First-principles data

HSE06 on r2SCAN geometries predicts that an In atom (with a share of the trapped electrons; neighbours O at 2.15, 2.22 and 2.33 Å; nearest metal Zn at 3.01 Å; 2.03 Å from the defect) at an O vacancy holding one H (charge -1; as H on metal; the missing O was bonded to 2 In and 1 Ga; nearest metals Zn at 1.7 Å, In at 2.0 Å, In at 2.5 Å, Zn at 3.0 Å and Ga at 3.5 Å) in melt-quenched amorphous InGaZnO₄ (quench rate 270 K/ps) (remark: such values missed their lab check, which had only other elements; a learned potential made the glass; it may ionize in a larger cell; metals trap two of the electrons, and in HSE06 such forms are almost never as stable as charge +1) has an indium-115 quadrupolar coupling C_Q of 251 MHz and a η (EFG) of 0.75.
HSE06 on r2SCAN geometries predicts that an In atom (bonded to 6 O at 2.18 to 2.30 Å) in amorphous In-Ga-Zn oxide (In:Ga:Zn = 3:1:2) (defect-free, quenched sample 2) (remark: such values missed their lab check, which had only other elements; a learned potential made the glass) has an indium-115 quadrupolar coupling C_Q of -71 MHz.
HSE06 on r2SCAN geometries gives an In atom (with a share of the trapped electrons; neighbours O at 2.15, 2.15, 2.28, 2.40 and 2.59 Å; nearest metal In at 2.90 Å; 2.73 Å from the defect) at interstitial H (charge -1; as a hydroxyl; nearest metals In at 2.6 Å, In at 2.6 Å, In at 2.7 Å, Ga at 2.8 Å and In at 2.8 Å) in amorphous indium gallium zinc oxide with an atomic ratio of In:Ga:Zn = 2:2:1 (remark: such values missed their lab check, which had only other elements; a learned potential made the glass; it may ionize in a larger cell; metals trap two of the electrons, and in HSE06 such forms are almost never as stable as charge +1) an indium-115 quadrupolar coupling C_Q of 325 MHz and a η (EFG) of 0.14.
DFT-r2SCAN predicts that an In atom (bonded to 6 O; to 5 O without the defect; 2.81 Å from the defect) at interstitial H (charge -1; as a hydroxyl; nearest metals Zn at 2.7 Å, Ga at 2.7 Å, Zn at 2.7 Å, In at 2.8 Å and In at 3.0 Å) in amorphous indium gallium zinc oxide with an atomic ratio of In:Ga:Zn = 4:2:3 (remark: such values missed their lab check, which had only other elements; a learned potential made the glass; metals trap two of the electrons, and in HSE06 such forms are almost never as stable as charge +1; includes a lasting rearrangement of the glass; the sign means little, as η is near 1) has an indium-115 quadrupolar coupling C_Q of 134 MHz and a η (EFG) of 1.
HSE06 on r2SCAN geometries predicts that an In atom (bonded to 5 O; 3.34 Å from the defect) at interstitial H (charge -1; as a hydroxyl; nearest metals In at 2.3 Å, In at 2.7 Å, Zn at 2.8 Å, In at 2.8 Å and Zn at 3.0 Å) in amorphous ternary oxide containing indium and zinc in a mole ratio of 1 to 1 (remark: such values missed their lab check, which had only other elements; a learned potential made the glass; it may ionize in a larger cell; metals trap two of the electrons, and in HSE06 such forms are almost never as stable as charge +1; includes a lasting rearrangement of the glass) has an indium-115 quadrupolar coupling C_Q of 234 MHz.
DFT-r2SCAN predicts that an In atom (with a share of the trapped electrons; neighbours O at 2.05, 2.10, 2.17 and 2.28 Å; nearest metal In at 2.76 Å; 2.39 Å from the defect) at an O vacancy holding one H (charge -1; as H on metal; the missing O was bonded to 1 In and 2 Zn; nearest metals Zn at 1.9 Å, Zn at 2.2 Å, In at 2.4 Å, In at 2.8 Å and Zn at 3.1 Å) in amorphous indium gallium zinc oxide with an atomic ratio of In:Ga:Zn = 2:1:3 (remark: such values missed their lab check, which had only other elements; a learned potential made the glass; it may ionize in a larger cell; metals trap two of the electrons, and in HSE06 such forms are almost never as stable as charge +1) has an indium-115 quadrupolar coupling C_Q of 304 MHz and a η (EFG) of 0.57.
DFT-r2SCAN gives an In atom (bonded to 5 O; 3.72 Å from the defect) at an O vacancy holding one H (charge -1; as H on metal; the missing O was bonded to 1 In and 2 Ga; nearest metals In at 1.5 Å, Ga at 1.7 Å, Ga at 2.7 Å, Ga at 3.5 Å and In at 3.7 Å) in amorphous ternary oxide containing indium and gallium in a mole ratio of 1 to 1 (remark: such values missed their lab check, which had only other elements; a learned potential made the glass; metals trap two of the electrons, and in HSE06 such forms are almost never as stable as charge +1) an indium-115 quadrupolar coupling C_Q of 150 MHz and a η (EFG) of 0.54.
HSE06 on r2SCAN geometries gives an In atom (bonded to 5 O and 1 H; to 6 O without the defect; 2.05 Å from the defect) at an O vacancy holding one H (charge -1; as H on metal; the missing O was bonded to 3 In and 1 Ga; nearest metals In at 2.1 Å, Ga at 2.2 Å, In at 2.5 Å, In at 2.7 Å and In at 3.7 Å) in amorphous ternary oxide containing indium and gallium in a mole ratio of 3 to 1 (remark: such values missed their lab check, which had only other elements; a learned potential made the glass; it may ionize in a larger cell; metals trap two of the electrons, and in HSE06 such forms are almost never as stable as charge +1) an indium-115 quadrupolar coupling C_Q of 227 MHz.
HSE06 on r2SCAN geometries predicts that an In atom (bonded to 6 O; 3.82 Å from the defect) at an O vacancy holding one H (charge +1; as H on metal; the missing O was bonded to 4 In; nearest metals In at 2.0 Å, In at 2.1 Å, In at 2.2 Å, In at 2.8 Å and In at 3.7 Å) in amorphous In-Ga-Zn oxide (In:Ga:Zn = 4:1:1) (remark: such values missed their lab check, which had only other elements; a learned potential made the glass) has an indium-115 quadrupolar coupling C_Q of 132 MHz.
DFT-r2SCAN gives an In atom (with a share of the trapped electrons; neighbours O at 2.26, 2.32, 2.47 and 2.51 Å; nearest metal Ga at 3.12 Å; 3.08 Å from the defect) at interstitial H (charge -1; as a hydroxyl; nearest metals Zn at 2.4 Å, In at 2.5 Å, In at 2.6 Å, In at 2.9 Å and In at 3.1 Å) in amorphous In-Ga-Zn oxide (In:Ga:Zn = 5:1:3) (remark: such values missed their lab check, which had only other elements; a learned potential made the glass; it may ionize in a larger cell; metals trap two of the electrons, and in HSE06 such forms are almost never as stable as charge +1; includes a lasting rearrangement of the glass) an indium-115 quadrupolar coupling C_Q of -206 MHz and a η (EFG) of 0.44.
r2SCAN with semicore states gives an In atom (bonded to 6 O at 2.09 to 2.28 Å) in amorphous In-Ga oxide (In:Ga = 1:2) (defect-free, quenched sample 2) (remark: such values missed their lab check, which had only other elements; a learned potential made the glass) an indium-115 quadrupolar coupling C_Q of 184 MHz.
LAK on r2SCAN geometries predicts that an In atom (bonded to 6 O; 3.25 Å from the defect) at an O vacancy (charge +2; the missing O was bonded to 3 In; nearest metals In at 2.2 Å, In at 2.2 Å, In at 2.8 Å, In at 3.3 Å and In at 3.6 Å) in amorphous ternary oxide containing indium and zinc in a mole ratio of 2 to 1 (remark: such values missed their lab check, which had only other elements; a learned potential made the glass; includes a lasting rearrangement of the glass) has an indium-115 quadrupolar coupling C_Q of -227 MHz.
HSE06 on r2SCAN geometries predicts that an In atom (bonded to 5 O; 3.73 Å from the defect) at an O vacancy holding one H (charge -1; as H on metal; the missing O was bonded to 2 Ga and 2 Zn; nearest metals Ga at 1.3 Å, Zn at 1.8 Å, Zn at 2.0 Å, Zn at 3.1 Å and Ga at 3.6 Å) in amorphous indium gallium zinc oxide with an atomic ratio of In:Ga:Zn = 1:3:6 (remark: such values missed their lab check, which had only other elements; a learned potential made the glass; metals trap two of the electrons, and in HSE06 such forms are almost never as stable as charge +1; includes a lasting rearrangement of the glass) has an indium-115 quadrupolar coupling C_Q of 264 MHz.
LAK on r2SCAN geometries predicts that an In atom (bonded to 6 O at 2.14 to 2.26 Å) (the lower in coupling of 2 such) in amorphous In-Ga-Zn oxide (In:Ga:Zn = 2:1:1) (defect-free, quenched sample 3) (remark: such values missed their lab check, which had only other elements; a learned potential made the glass) has an indium-115 quadrupolar coupling C_Q of -130 MHz.
LAK on r2SCAN geometries gives an In atom (bonded to 5 O at 2.06 to 2.28 Å) (the lower in coupling of 2 such) in a-In₂O₃ (quenched sample no. 4, free of defects) (remark: such values missed their lab check, which had only other elements; a learned potential made the glass) an indium-115 quadrupolar coupling C_Q of -92 MHz.
DFT-r2SCAN gives an In atom (bonded to 5 O; to 4 O without the defect; 3.90 Å from the defect) at an O vacancy holding one H (charge +1; as H on metal; the missing O was bonded to 4 In; nearest metals In at 2.0 Å, In at 2.2 Å, In at 2.8 Å, In at 3.0 Å and In at 3.6 Å) in amorphous ternary oxide containing indium and zinc in a mole ratio of 5 to 1 (remark: such values missed their lab check, which had only other elements; a learned potential made the glass) an indium-115 quadrupolar coupling C_Q of 119 MHz and a η (EFG) of 0.56.
HSE06 on r2SCAN geometries predicts that an In atom (bonded to 6 O at 2.11 to 2.34 Å) in amorphous ternary oxide containing indium and gallium in a mole ratio of 2 to 1 (quenched sample no. 1, free of defects) (remark: such values missed their lab check, which had only other elements; a learned potential made the glass) has an indium-115 quadrupolar coupling C_Q of -97 MHz.
LAK on r2SCAN geometries gives an In atom (bonded to 5 O; 3.10 Å from the defect) at interstitial H (charge -1; as H on metal; nearest metals Zn at 1.7 Å, In at 1.9 Å, Zn at 2.5 Å, Ga at 3.0 Å and In at 3.1 Å) in amorphous In-Ga-Zn oxide (In:Ga:Zn = 3:1:1) (remark: such values missed their lab check, which had only other elements; a learned potential made the glass; usually not the lowest form at this charge) an indium-115 quadrupolar coupling C_Q of -240 MHz.
DFT-r2SCAN gives an In atom (bonded to 4 O; to 5 O without the defect; 2.85 Å from the defect) at interstitial H (charge -1; as H on metal; nearest metals In at 1.8 Å, Zn at 2.0 Å, In at 2.8 Å, Ga at 2.9 Å and Zn at 3.2 Å) in amorphous indium gallium zinc oxide with an atomic ratio of In:Ga:Zn = 1:3:2 (remark: such values missed their lab check, which had only other elements; a learned potential made the glass; usually not the lowest form at this charge) an indium-115 quadrupolar coupling C_Q of 276 MHz and a η (EFG) of 0.44.
DFT-r2SCAN gives an In atom (bonded to 6 O; 3.54 Å from the defect) at an O vacancy (charge +2; the missing O was bonded to 1 In and 2 Ga; nearest metals Ga at 2.2 Å, In at 2.3 Å, Ga at 2.4 Å, Ga at 3.4 Å and Zn at 3.5 Å) in amorphous indium gallium zinc oxide with an atomic ratio of In:Ga:Zn = 2:3:1 (remark: such values missed their lab check, which had only other elements; a learned potential made the glass) an indium-115 quadrupolar coupling C_Q of -99 MHz and a η (EFG) of 0.77.
DFT-r2SCAN gives an In atom (bonded to 6 O; 3.33 Å from the defect) at interstitial H (charge -1; as a hydroxyl; nearest metals Ga at 2.3 Å, In at 2.4 Å, In at 2.6 Å, Zn at 2.7 Å and In at 2.9 Å) in amorphous In-Ga-Zn oxide (In:Ga:Zn = 2:1:2) (remark: such values missed their lab check, which had only other elements; a learned potential made the glass; metals trap two of the electrons, and in HSE06 such forms are almost never as stable as charge +1; the sign means little, as η is near 1) an indium-115 quadrupolar coupling C_Q of -151 MHz and a η (EFG) of 0.97.
r2SCAN with semicore states gives an In atom (bonded to 5 O at 2.03 to 2.32 Å) in amorphous indium gallium zinc oxide with an atomic ratio of In:Ga:Zn = 5:1:6 (quenched sample no. 2, free of defects) (remark: such values missed their lab check, which had only other elements; a learned potential made the glass) an indium-115 quadrupolar coupling C_Q of -263 MHz.
DFT-r2SCAN predicts that an In atom (bonded to 5 O; 3.90 Å from the defect) at an O vacancy holding one H (charge +1; as H on metal; the missing O was bonded to 3 In and 1 Ga; nearest metals In at 1.9 Å, In at 2.5 Å, In at 2.6 Å, Ga at 2.7 Å and Zn at 3.0 Å) in amorphous indium gallium zinc oxide with an atomic ratio of In:Ga:Zn = 1:2:1 (remark: such values missed their lab check, which had only other elements; a learned potential made the glass; includes a lasting rearrangement of the glass) has an indium-115 quadrupolar coupling C_Q of -213 MHz and a η (EFG) of 0.86.
DFT-r2SCAN predicts that an In atom (bonded to 5 O; 1.80 Å from the defect) at an O vacancy (charge +2; the missing O was bonded to 2 In and 2 Zn; nearest metals In at 1.8 Å, Zn at 2.2 Å, Zn at 2.5 Å, In at 2.9 Å and Zn at 3.2 Å) in amorphous ternary oxide containing indium and zinc in a mole ratio of 1 to 5 (remark: such values missed their lab check, which had only other elements; a learned potential made the glass) has an indium-115 quadrupolar coupling C_Q of 213 MHz and a η (EFG) of 0.80.